First-principles data

| compound | space group | case | theory | remark | result |
|---|---|---|---|---|---|
| hexagonal La2O3 | - | Zn-for-La substitution, charge +2, spin 3/2, about C3v symmetry, nucleus: La with 7 O at 2.32 to 2.78 Å, 5.33 Å from the atom with the most spin, mean of 3 alike | hybrid DFT (HSE06) | a lower, rearranged state exists; the ground state is unsure | ∫(ρ↑ − ρ↓) dV over the atom's Voronoi cell 0.001 electrons |
| ordered Hf0.5Zr0.5O2 | Pc | complex formed by a C-for-O substitution and an Al-for-Zr substitution, polar orthorhombic phase, Hf and Zr in alternate (001) planes, charge 0, spin 1/2, on the O site with 1 Hf and 2 Zr at a mean 2.11 Å, about C1 symmetry, nucleus: Zr with 7 O at 2.11 to 2.29 Å, 3.09 Å from the atom with the most spin | PBEsol on HSE06 geometries | the isotropic part is numerically unsure by about 3 MHz; the isotropic part lacks core polarization | isotropic component of the ⁹¹Zr hyperfine tensor -14.2 MHz |
| CH3OH adsorbed on Ir(111) precovered with 9.7 O per nm² | - | 1.03 nm² cell | RPBE//rev-vdW-DF2 | the same calculation in rev-vdW-DF2 missed its lab check on clean surfaces; the layer rearranges into a higher form than its reference, and a lower one may exist; the search may have missed a lower arrangement of the layer | chemisorption or physisorption energy (negative if bound) 0.18 eV; change in adsorption energy relative to the clean surface (positive = weaker binding) 0.22 eV |
| clean NiO(100) slab | - | reaction Ni* + 2 HCl(g) + 2 pyridine(g) → Ni vacancy holding 2 H + NiCl2(py)2(g) (py = pyridine) at a top Ni atom (originally bonded to 5 O), 1.38 nm² cell | rev-vdW-DF2//r2SCAN+rVV10 | not checked against measurements; a structure isn't fully relaxed; another spin state is close in energy | overall ΔE per removed atom -2.02 eV |